Simulation summary

| formula | space group | functional | result | experimental value |
|---|---|---|---|---|
| orthorhombic Ba$_3$ZnNb$_2$O$_9$ (barium zinc niobate) | #65 | r²SCAN | ρ 6.41 g cm⁻³; E$_{hull}$ (compound itself excluded from the hull) 32 meV per atom; cohesive energy E$_c$ 6.03 eV/atom | Ba3ZnNb2O9 (perovskite): density = 6.515 g/cm³ (theoretical density from lattice constants) |
| orthorhombic NiPtSi$_2$ | #26 | r²SCAN | ρ 9.56 g cm⁻³; E$_{hull}$ (compound itself excluded from the hull) 8 meV per atom; cohesive energy E$_c$ 5.50 eV/atom; D(E$_F$) 0.22 per eV per atom | - |